First-principles data

* clean Si(111)(2×2), adatom–rest-atom model, Cl atom (in ClH2Si; bonded to Si) of reacted SiH2Cl2 (split into ClH2Si (on Si) and Cl (on Si)), coverage 0.65 × 10¹⁴ cm⁻²: r2SCAN ΔSCF on r2SCAN+rVV10 geometries (remark: its lab check passed, but had no case like this; the real surface's full reconstruction is left out; other products may be lower) EB(Cl 2p3/2) (adsorbate-free surface E_vac = 0, calibrated to one experimental line) 204.45 eV
* pristine GaN (10-10) facet, Cl atom (bonded to Si; Cl-Si 2.03 Å) of intact adsorbed Si2Cl6, coverage 1.01 × 10¹⁴ cm⁻²: HSE06 ΔSCF on r2SCAN+rVV10 geometries (remark: its lab check passed, but had no case like this; partly dissociated, with a bond stretched by over 18%; at best metastable, as a reacted form is lower) EB(Cl 2p3/2) (adsorbate-free surface E_vac = 0, calibrated to one experimental line) 205.26 eV
* clean Co(0001), Cl atom (in Cl3Ti; bonded to Ti, and to Co of the surface; one of 3 alike) of the adsorbed product of the step TiCl4 → TiCl3* + Cl*, coverage 1.19 × 10¹⁴ cm⁻²: PBEsol ΔSCF on r2SCAN+rVV10 geometries (remark: its lab check passed, but had no case like this; the product may have lower forms) EB(Cl 2p3/2) (EF = 0, calibrated to one experimental line) 198.73 eV
* clean Cu(110), Cl atom (bonded to 2 Cu of the surface) of the adsorbed product of the step MoO2Cl2 → MoO2Cl* + Cl*, coverage 0.93 × 10¹⁴ cm⁻²: RPBE ΔSCF on r2SCAN+rVV10 geometries (remark: its lab check passed, but had no case like this; not fully relaxed in its magnetic state; the product may have lower forms) EB(Cl 2p3/2) (EF = 0, calibrated to one experimental line) 198.12 eV
* AlN(0001) with 3/4 ML of F (1 ML = one per top-layer Al atom), Cl atom (bonded to Zr, and to Al of the surface; one of 2 alike) of intact adsorbed ZrCl4, coverage 1.00 × 10¹⁴ cm⁻²: PBEsol ΔSCF on r2SCAN+rVV10 geometries (remark: its lab check passed, but had no case like this; the slab has an unscreened polarization field; the slab's own field lowers the top's lines by roughly 0.55 eV against the substrate's; a bond of the surface opens) EB(Cl 2p3/2) (adsorbate-free surface E_vac = 0, calibrated to one experimental line) 205.56 eV